DFT results

When Cu₄Si in I4/m is calculated with PET-OMat-S (machine-learned potential), the lowest zone-center optical phonon frequency (negative if imaginary) is 116.2 cm⁻¹.